According to PET-OMat-S (machine-learned potential), Co3Ga4Mn in P4/mmm, #123 (remark: without LO-TO splitting) has a top optical phonon of 248 cm-1.